With LDA, we obtain for CoNi3Si8 [Cmmm, #65] an average DOS within approximately ±0.4 eV of the Fermi level of 0.197 states/eV per atom. With PBE, we obtain for NiCuAl2 [P4/mmm, #123] a ρ of 5.768 g cm⁻³, an average nearest-neighbor distance of 2.525 Å, an a-axis lattice constant of 2.934 Å, a c-axis length of 5.892 Å and a ⟨d⟩ from the Ni site to its 8 NNs of 2.505 Å. Calculations on Ga2AlPAs2 [I-4m2] with PBEsol yield an incompressibility of 75 GPa. With PBEsol, we obtain for Cr3Si-type Nb3Pt an average DOS within approximately ±0.2 eV of the Fermi level of 1.215 states/eV per atom. With GFN1-xTB (tight binding), we obtain for Si2CGe [Pmm2, #25] an atomic volume of 16.9 Å3/atom. With PBE, we obtain for TiVGe4 [F222, #22] (+1.6% [100] uniaxial strain, lateral dimensions fixed) an average DOS within approximately ±0.2 eV of the Fermi level of 0.471 states/eV per atom, an E_strained − E_unstrained of 2.419 meV per atom and a uniaxial stress (+ tensile, − compressive) of 3.132 GPa. Calculations on iridium with GFN1-xTB (tight binding) yield an incompressibility of 214 GPa. Experiment gives it a bulk modulus of 370.37 GPa (cubic, 298 K). Calculations on MoCoAl2 [P4/mmm, #123] with MACE-MPA-0 (machine-learned potential) yield an atomic volume of 13.3 Å3/atom. With PBEsol, we obtain for WN [C2/m] an average DOS within approximately ±0.2 eV of the Fermi level of 0.200 states/eV per atom, a mean Fermi velocity ⟨vF⟩ of 5.861 10⁵ m/s and an energy per atom referenced to the P63mc structure of 134.1 meV per atom. With PBE, we obtain for ZrHf3Si4 [Pmm2] (at 9 GPa) an atomic volume of 16.6 Å3/atom. With PBEsol, we obtain for NaLiTaNbO6 [R3, #146] an electron effective mass of 1.15 m0. Calculations on MnFe2PtB2 [Cmm2, #35] with PBEsol yield a ρ of 10.94 g cm⁻³, an average nearest-neighbor distance of 2.169 Å, an a-axis lattice constant of 4.359 Å, a unit-cell edge length b of 7.472 Å, a c-axis length of 7.146 Å and a ⟨d⟩ from the Pt site to its 15 NNs of 2.604 Å.